{"compound": "polar orthorhombic (Pca21) HfO2 with uncompensated vacancies on 6.25% of the O sites", "system": "stress-free, Hf32O60 cell, uniform polarization reversal with the polar and spacer layers swapping roles", "method": "r2SCAN+rVV10", "remark": "this method missed its lab check; real films switch at far lower fields", "homogeneous-switching coercive field from the path's steepest slope, forward [MV/cm]": 18.2, "backward-switching intrinsic Ec, from the steepest gradient of the energy–polarization path [MV/cm]": 11.9}
{"compound": "Sc_Al + V_N complex at the (10-10)-plane 180° domain wall in wurtzite AlN", "system": "IDB* (zigzag) domain wall, total defect charge q = +1, defect at x, y, z = (0.333, 0.667, 0) and (0.667, 0.333, 0) in the non-polar parent phase cell, one per 93 Å² of wall area, no bowing or kinks during wall motion", "method": "r2SCAN on r2SCAN+rVV10 geometries", "remark": "not checked against measurements", "pristine-wall migration barrier for the same area of wall [eV]": 3.110}
{"compound": "amorphous InGaZnO4", "system": "O atom (neighbours Ga at 1.87 Å (which has 4 O), Zn at 1.89 Å (4 O), Zn at 1.96 Å (4 O); 2.54 Å from the defect) at an O vacancy (charge 0; the missing O was bonded to 1 In and 3 Zn; nearest metals In at 1.6 Å, Zn at 1.8 Å, Zn at 2.2 Å, Zn at 2.6 Å and In at 3.2 Å)", "method": "r²SCAN", "remark": "not checked against measurements; a learned potential made the glass; with the core hole its sign may differ", "initial-state O 1s core-level binding energy shift relative to the O average in the defect-free film [eV]": -0.26, "defect-induced initial-state shift in the O 1s binding energy of the same atom [eV]": 0.31}
{"compound": "OSG network (SiCOH) of composition Si32C16O48H32 whose bridging units are 25% CH2", "system": "reaction Si-O + HBr → Si-Br + H-O of one molecule with one Si-O bond, one typical bond, r = 1.62 Å, θ(Si–O–Si) = 136°, nearest neighbors of attacked Si: 4 O, of leaving O: 2 Si", "method": "r2SCAN on r2SCAN+rVV10 geometries", "remark": "not checked against measurements; the glass is a bond-switching model", "reactant complex energy with respect to the isolated molecule and the empty glass [eV]": 0.65}
{"compound": "tetragonal (P42/nmc) Hf0.5Zr0.5O2 doped with 6.25 at.% Ge (cation basis)", "system": "polar-phase (111) in-plane lattice, ε∥ = -3%, this phase in its lowest-energy epitaxial orientation, single quasirandom Hf15Zr15Ge2O64 supercell", "method": "LDA", "remark": "not checked against measurements; the tetragonal cell is distorted, and is tetragonal only on average", "tr(ε∞)/3": 5.26}
{"compound": "HfZrO4", "space_group": "Pc", "system": "interstitial H next to interstitial O, polar orthorhombic phase, Hf and Zr in alternate (001) planes, charge -1, on the O site with 2 Hf at 2.04 to 2.14 Å and 1 Zr at 2.17 Å", "method": "r²SCAN", "remark": "such values missed their lab check", "O 1s initial-state CLS (binding-energy scale, perfect-crystal reference) of one atom at a distance of 0.7 Å from the defect centre [eV]": 0.37, "O 1s initial-state CLS (binding-energy scale, perfect-crystal reference) of one atom at a distance of 1.7 Å from the defect centre [eV]": -0.91, "initial-state O 1s core-level binding energy shift relative to the defect-free crystal for an atom 2.8 Å from the defect center (4th highest value among 4 inequivalent site types at that distance) [eV]": -0.74, "initial-state O 1s core-level binding energy shift relative to pristine bulk for an atom 2.8 Å from the defect center (3rd highest value among 4 inequivalent site types at that distance) [eV]": -0.36, "O 1s BE(defective) − BE(pristine), initial state only, single atom, 2nd highest value of 4 kinds of site at 2.8 Å from the defect centre [eV]": -0.09, "O 1s binding energy shift from the defect-free crystal in the initial-state approximation, for one atom 2.8 Å from the defect centre (highest value of 4 site types at this distance) [eV]": 0.10}
{"compound": "one Fe atom on a free-standing 1H-WSe2 monolayer with a top-bottom Se vacancy pair at the closest possible separation", "system": "at its adsorption site", "method": "r2SCAN+rVV10", "QB(Fe) [e]": 0.31, "Hirshfeld spin population of Fe, N↑ − N↓ [μ_B]": 2.81, "total magnetic moment [μ_B]": 2, "shortest Fe-W distance [Å]": 2.50}
{"compound": "F dopant at the O site of amorphous In-Ga-O with cation ratio In:Ga = 1:1", "system": "n-type limit (EF at the CBM), chemical potentials set by ½F2 and ½O2, original first shell of the O site: Ga at 1.84 Å, In at 2.02 and 2.21 Å", "method": "HSE06", "remark": "a learned potential made the glass; not checked against measurements; one site in one model; in a larger cell the conduction band may take its electrons", "E_f (q = -1) [eV]": 0.33}
{"compound": "a-InGaZnO (In:Ga:Zn = 1:3:6)", "system": "O atom (bonded to 1 Ga and 3 Zn; 2.81 Å from the defect) at interstitial H (charge -1; as a hydroxyl; nearest metals Ga at 2.4 Å, Zn at 2.5 Å, Zn at 2.6 Å, Zn at 2.7 Å and Ga at 2.9 Å)", "method": "r²SCAN", "remark": "not checked against measurements; a learned potential made the glass; metals trap two of the electrons, and in HSE06 such forms are almost never as stable as charge +1; includes a lasting rearrangement of the glass; without the cell's charged background, about 0.2 eV higher per unit of positive charge; with the core hole its sign may differ", "initial-state O 1s core-level binding energy shift relative to the O average in the defect-free film [eV]": 0.30, "defect-induced initial-state shift in the O 1s binding energy of the same atom [eV]": 0.05}
{"compound": "GaF3(01-12) at its fivefold site", "system": "reaction Ga* + 3 F* + Ga(NMe2)3(g) → Ga vacancy + GaF2(NMe2)(g) + GaF(NMe2)2(g) at a top Ga atom (originally bonded to 5 F), surface area of 2.01 nm² per cell", "method": "RPBE//r2SCAN+rVV10", "remark": "r2SCAN+rVV10 missed its lab check on which materials etch", "overall reaction energy per atom removed [eV]": 1.69}
{"compound": "β-Si3N4(0001) surface terminated with 6.0 NH2 and 6.0 NH per nm²", "system": "band of the bend of NH bonded to Hf and Si (mixed with the symmetric N-C stretch of CH3 bonded to N; one mode per cell) at the reacting site after the step N-H* + Hf(NMe2)4 → N-Hf(NMe2)3* + HNMe2, in-plane cell area of 1.5 nm²", "method": "PBEsol", "remark": "such values missed their lab check in r2SCAN+rVV10; the product may have lower forms", "harmonic frequency [cm-1]": 945}
{"compound": "hydroxylated monoclinic HfO2(-111) surface (2.3 terminal OH/nm², 2.3 bridging OH/nm²)", "system": "F atom (bonded to C, and to Hf of the surface) of intact adsorbed CF4, adsorption density 0.76 nm⁻²", "method": "r2SCAN+rVV10", "fluorine–carbon bond length [Å]": 1.35, "interatomic distance of the F-Hf bond (adsorbate to substrate) [Å]": 2.60, "vertical distance above the highest heavy atom of the adsorbate-free surface [Å]": 0.7}